Calculated properties

1. CaPtAs in P-6m2, (11-20) surface plane, 10.5 Å thick film: HSE06 density of states within about 0.2 eV of the Fermi level 0.212 states/eV per atom
2. Hf$_4$C$_2$SbAs in P-6m2: PBEsol density of states within about 0.2 eV of the Fermi level 0.458 states/eV per atom, shear modulus (Hill average) 85.81 GPa, Young's modulus (Hill average) 219.7 GPa, elastic constant C11 239.2 GPa, elastic constant C12 124.8 GPa, elastic constant C13 119.8 GPa
3. BaSr$_2$Pd in Cmcm, (001) surface plane, 5.2 Å thick film: r2SCAN density of states within about 0.2 eV of the Fermi level 0.845 states/eV per atom
4. Ti$_3$Ni$_2$Si$_4$ in C2/m, (001) surface plane, 13.6 Å thick film: r2SCAN+rVV10 density of states within about 0.2 eV of the Fermi level 0.554 states/eV per atom
5. V$_2$Pd$_2$C in R-3m, (10-11) surface plane, 4.9 Å thick film: r2SCAN density of states within about 0.2 eV of the Fermi level 0.899 states/eV per atom
6. Au$_2$SnSb in R-3m: r2SCAN+SOC density of states within about 0.2 eV of the Fermi level 0.460 states/eV per atom, mean Fermi velocity 9.868 10⁵ m/s
7. WMoC in P-3m1, (10-10) surface plane, 5.3 Å thick film: r2SCAN+SOC density of states within about 0.2 eV of the Fermi level 0.792 states/eV per atom
8. Pt$_2$NiAg in P4/mmm, (110) surface plane, 7.7 Å thick film: optPBE-vdW density of states within about 0.2 eV of the Fermi level 1.264 states/eV per atom, spin polarisation near the Fermi level -50.67 %, largest spin moment on one atom 0.773 μB
9. TaZn$_3$ in P6$_3$/mmc, (0001) surface plane, 6.7 Å thick film: LDA density of states within about 0.2 eV of the Fermi level 0.959 states/eV per atom
10. SrInP in P4/nmm, (110) surface plane, 9.1 Å thick film: HSE12 (remark: doubtful) density of states within about 0.2 eV of the Fermi level 0.177 states/eV per atom
11. BaNi$_2$Si in R-3m, (11-20) surface plane, 12.0 Å thick film: r2SCAN+rVV10 density of states within about 0.2 eV of the Fermi level 0.612 states/eV per atom
12. MnFeSn$_4$ in I422, (100) surface plane, 12.9 Å thick film: r2SCAN density of states within about 0.2 eV of the Fermi level 0.564 states/eV per atom, spin polarisation near the Fermi level -27.61 %, largest spin moment on one atom 3.674 μB
13. HfZr$_4$C$_5$ in I4/mmm, (110) surface plane, 9.3 Å thick film: PBEsol density of states within about 0.2 eV of the Fermi level 0.177 states/eV per atom
14. Ti$_6$In$_2$N in Fm-3m: vdW-DF-cx density of states within about 0.2 eV of the Fermi level 1.453 states/eV per atom
15. scandium manganese carbide Sc3MnC3 in Cmcm, #63, (001) slab, 11.7 Å thick: BEEF-vdW density of states within about 0.2 eV of the Fermi level 0.593 states/eV per atom
16. Ta$_3$TiC$_4$ in R-3m, (11-20) surface plane, 4.7 Å thick film: optPBE-vdW density of states within about 0.2 eV of the Fermi level 0.653 states/eV per atom
17. EuCuOSe in P4/nmm, (100) surface plane, 7.8 Å thick film: HSE06 density of states within about 0.2 eV of the Fermi level 0.359 states/eV per atom, spin polarisation near the Fermi level 71.71 %, largest spin moment on one atom 6.109 μB
18. NbPdZn2 in P4/mmm: rMS-RPBEl density of states within about 0.2 eV of the Fermi level 0.432 states/eV per atom, mean Fermi velocity 5.477 10⁵ m/s
19. LaIr$_2$Al$_3$ in Cmcm, (110) surface plane, 18.5 Å thick film: HSE12 density of states within about 0.2 eV of the Fermi level 0.368 states/eV per atom
20. AuSn4Sb in C2/c, (001) surface, 5.9 Å film: HISS density of states within about 0.2 eV of the Fermi level 0.296 states/eV per atom
21. TiTa$_2$W$_8$ in C2/m, (100) surface plane, 15.6 Å thick film: PBEsol density of states within about 0.2 eV of the Fermi level 0.725 states/eV per atom
22. InVSe2 in P-6m2: HSE06 density of states within about 0.2 eV of the Fermi level 0.412 states/eV per atom, mean Fermi velocity 4.706 10⁵ m/s
23. Ti$_2$Ni$_3$Si$_4$ in P-3m1, (11-20) surface plane, 5.7 Å thick film: PBEsol density of states within about 0.2 eV of the Fermi level 0.645 states/eV per atom
24. PdAuSnSb, (11-20) film, about 8 Å thick, with In for the outermost Sn: PBEsol density of states within about 0.2 eV of the Fermi level 0.494 states/eV per atom
25. BaYPd$_2$Ga$_2$ in P-3m1, (11-20) surface plane, 6.8 Å thick film: r2SCAN+SOC density of states within about 0.2 eV of the Fermi level 0.874 states/eV per atom
26. TaAu$_5$ in P4/mmm: OFR2 density of states within about 0.2 eV of the Fermi level 0.481 states/eV per atom
27. Au$_6$CuSn$_{12}$ in R-3, (11-20) surface plane, 12.1 Å thick film: PBEsol density of states within about 0.2 eV of the Fermi level 0.466 states/eV per atom
28. Ag$_4$Zn$_5$Al in P4/mmm: LDA density of states within about 0.2 eV of the Fermi level 0.275 states/eV per atom
29. ScPtAgZn in F-43m, (110) surface plane, 9.0 Å thick film: r2SCAN+rVV10+SOC (remark: doubtful) density of states within about 0.2 eV of the Fermi level 0.435 states/eV per atom
30. Hf$_2$VS$_4$Te$_2$ in C2/m, two-dimensional crystal, 1 ML: PBEsol+SOC (remark: doubtful) density of states within about 0.2 eV of the Fermi level 0.520 states/eV per atom
31. YRh$_2$PdGa$_4$ in R-3m, (11-20) surface plane, 4.2 Å thick film: r2SCAN density of states within about 0.2 eV of the Fermi level 0.553 states/eV per atom
32. AgZn$_4$ in Immm, (001) surface plane, 13.6 Å thick film: WC density of states within about 0.2 eV of the Fermi level 0.309 states/eV per atom